Task: estimate the ωB97M-V//r2SCAN+rVV10 result for the reaction CoCp(CO)2 → Co(C5H5)(CO)* + CO (neutral ligand's displacement) on hydroxylated α-cristobalite SiO₂(101) with 4.9 single silanols per nm² (1.63 nm² surface cell) (remark: not checked against measurements).
Answer: activation barrier (from the adsorbed state) 1.71 eV, transition-state energy (relative to the separated reactants) 0.97 eV, reverse barrier (from the adsorbed products) 0.14 eV and overall barrier (largest rise from any state to a later one, desorption included) 1.71 eV